Computed values

Within DFT (PBEsol), orthorhombic intermetallic Nb2Co3Cu (No. 40) is found to have a volume of 12.5 Å³/atom.

Within r2SCAN meta-GGA, the (010) surface plane of monoclinic BGa4NP4 (No. 8) (3.6 Å thin film) is found to have an ionization energy of 5.75 eV.

Within HSE06 hybrid DFT, platinum incorporated on the aluminum sublattice in trigonal cobalt aluminum silicide (Co2AlSi2) (No. 164) (site fraction 1/6) (remark: doubtful: it includes the strain energy of another functional's geometry) is found to have a substitution energy of 1.89 eV.

The (11-20) surface plane of rhombohedral intermetallic Sc2Au4ZnGa (No. 166) (6.9 Å thin film) was studied in r2SCAN meta-GGA, where its mean distance to the nearest neighbour equals 2.729 Å, its distance between the film's outermost nuclei equals 4.935 Å and its shortest distance between two atoms equals 2.675 Å.

tetragonal silver gold vanadium selenide (Ag2AuVSe4) (No. 111) was studied in HSE06 hybrid DFT, where its computed band gap equals 1.35 eV.

Within DFT-LDA, a neutral niobium vacancy (site 3 of 3) in rhombohedral titanium niobium carbide (TiNb5C3) (No. 146) (36-atom supercell, elemental reference states) (remark: doubtful: it includes the strain energy of another functional's geometry) is found to have a formation energy of 5.35 eV.

monoclinic B3CaN5PSr4 (No. 6) (intermediate pair) was studied in r2SCAN meta-GGA, where its shortest distance between the two P atoms equals 4.036 Å.

The (010) surface plane of monoclinic intermetallic CoNiCu4 (No. 8) (6.1 Å thin film) was studied in DFT-LDA, where its density of states within about 0.2 eV of the Fermi level equals 0.899 states/eV per atom, its spin polarisation near the Fermi level equals -57.93 % and its largest spin moment on one atom equals 1.670 μB.

Within HSE06 hybrid DFT, a neutral chlorine-on-iodine antisite defect in trigonal ClCuINa (No. 156) (36-atom supercell) is found to have a computed widest gap near the Fermi level of 2.943 eV and a computed gap between filled and empty levels of 2.943 eV.

Carbon incorporated on the nitrogen sublattice in c-BN (site fraction 1/27) was studied in PET-OMat-S (machine-learned potential), where its substitution energy equals 4.16 eV.

tetragonal intermetallic FePd2Cu (No. 123) was studied in optPBE-vdW (remark: doubtful: it includes the strain energy of another functional's geometry), where its formation energy equals -0.08 eV/atom.

Within DFT (PBEsol), Ba3La6CoCu2 (P-31m) is found to have a formation energy of 0.07 eV/atom.

Within r2SCAN meta-GGA, trigonal Ag3As2Ca3Sb (No. 157) is found to have a lattice constant a of 7.320 Å and a lattice constant c of 4.354 Å.

The (10-10) surface plane of trigonal intermetallic Ta4Nb5 (No. 164) (12.0 Å thin film) was studied in r2SCAN+SOC (remark: doubtful: it includes the strain energy of another functional's geometry), where its surface energy equals 2.65 J/m2.

Within SevenNet-0 (machine-learned potential), a neutral O interstitial in MgY3N (Pm-3m) (40-atom cell, from the pure elements) is found to have a formation energy of -5.50 eV.

Within HSE06+D3, a 2D sheet of monoclinic HSe2Y (No. 11) (number of layers: 2) is found to have an ionization energy of 6.57 eV.